DFT results

r2SCAN gives α-In$_{2}$Se$_{3}$-like monolayer In$_{2}$S$_{3}$ (at +4% biaxial strain, uniform polarization reversal at fixed lattice) (remark: not checked against measurements) a switching barrier of 119.81 meV per 5-atom cell.